| Compound | Space group | Method | Enthalpy of formation [eV per atom] |
|---|---|---|---|
| Ba2Cd3Al | R-3m | r2SCAN+rVV10 | -0.28 |
| CaZn2Ge2 | I4/mmm | r2SCAN+rVV10 | -0.38 |
| Ti3Rh4Sn4 | R-3m | DFT-r2SCAN | -0.68 |
| NiRh2O4 (nickel rhodite) | Imma | r2SCAN+U | -1.01 |